| compound | symmetry | system | theory | remark | anisotropic component (A∥ − A_iso)/2 of the ⁹¹Zr hyperfine tensor [MHz] |
|---|---|---|---|---|---|
| monoclinic ZrO2 | P21/c | Cl on O's site next to F on O's site, charge -1, spin 1/2, on the O site with 3 Zr at a mean 2.09 Å and the O site with 3 Zr at a mean 2.09 Å, about C1 symmetry, nucleus: Zr with 7 O at 2.06 to 2.26 Å, 3.19 Å from the atom with the most spin | PBEsol on HSE06 geometries | hardly checked against measurements for such a metal; this charge is never the stable one; the orbital term is left out, and may be large; the isotropic part lacks core polarization | -5.24 |